Simulation summary

Sb2Te3 (No. 62), ultrathin sheet, 2 monolayers / PBEsol+D3 (remark: doubtful) / hole mass (harmonic mean over directions): 0.660 m_e
PtTaS3Se (No. 6) / PBE+D3(BJ) / mean spacing of the layers: 5.712 Å